First-principles data

Crystal; Symmetry; Case; Theory; ΔE vs. the undeformed cell [meV per atom]; Direction-averaged in-plane stress σip (positive for tension) [GPa]
zinc-blende ZnS; F-43m; -2.4% biaxial strain in the (001) plane; Stillinger-Weber (force field); 7.784; -2.981
Na2HCl; R-3m; +1% biaxial strain in the (10-10) plane; GGA-PBEsol; 0.166; 0.435